DFT results

DFT-LDA predicts that the V_Al× defect in Ca₃AuAl₃Ge₂ in P31m, #157 (supercell of 27 atoms) has a DOS within ~0.4 eV of EF of 0.283 states/eV per atom.
optB88-vdW gives the Ga_Zn defect (site 2 of 3) in Ba₂Zn₄In₃Sn in C222, #21 (sublattice concentration 1/12) (remark: doubtful: it includes the strain energy of another functional's geometry) a substitution energy of -0.22 eV.
vdW-DF predicts that Pt₃Cu₄ in R3m, #160 has a theoretical electronic band gap of 0.00 eV.
HSE06 hybrid DFT predicts that Sc2AlB3N6 in P31m has a theoretical electronic band gap of 3.63 eV.